Simulation summary

VCaLiO4 (Cmcm), temperature: 300 by r²SCAN -> lattice thermal conductivity along c at 300 K by the Boltzmann equation in r2SCAN 5.71 W/(m K)
huntite-type LuAl3B4O12, temperature: 300 by r²SCAN -> lattice thermal conductivity along c at 300 K by the Boltzmann equation in r2SCAN 10.15 W/(m K)
Th3CuPO5 (P3m1), temperature: 300 by r²SCAN -> lattice thermal conductivity along c at 300 K by the Boltzmann equation in r2SCAN 1.93 W/(m K)
Al2MgSb2Se4 (P-3m1), temperature: 300 by r²SCAN+rVV10 -> lattice thermal conductivity along c at 300 K by the Boltzmann equation in r2SCAN 0.58 W/(m K)
chalcopyrite BeSiAs2 (I-42d), temperature: 300 by r²SCAN -> lattice thermal conductivity along c at 300 K by the Boltzmann equation in r2SCAN 125.09 W/(m K)